{"formula": "atomic N adsorbed on Ru(0001) precovered with 3.9 CN per nm²", "case": "1.02 nm² cell", "xc": "rev-vdW-DF2", "remark": "this method missed its lab check on clean surfaces", "reaction energy of formation from gaseous NH3 and gaseous H2 [eV]": 0.07, "E_ads − E_ads(clean surface), positive if weaker [eV]": 0.44}
{"formula": "isolated slab with 3 metal-atom layers built from bulk P42/nmc ZrO2 in the (101) orientation", "case": "indexed on a 3.6 × 3.6 × 5.2 Å cell, bare", "xc": "one-shot HSE06 on r²SCAN+rVV10 orbitals and geometries", "remark": "this method missed its lab check; the k-mesh can miss a band edge", "E_vac − E_VBM(bulk) averaged over both surfaces [eV]": 8.31}
{"formula": "wurtzite GaN with 25% Lu on the cation sublattice", "case": "stress-free, one quasi-random Ga36Lu12N48 cell, lowest unconstrained path found for polarization reversal in 48 formula units", "xc": "DFT-PBEsol", "remark": "not checked against measurements", "polarization switching barrier [meV per formula unit]": 83.0}
{"formula": "an adlayer of atomic P on Rh(211)", "case": "1.07 nm² cell", "xc": "RPBE//rev-vdW-DF2", "remark": "the surface itself rearranges", "average formation energy per adsorbate at a coverage of 16.9 nm⁻², relative to gas-phase PH3 and H2 [eV]": -0.77}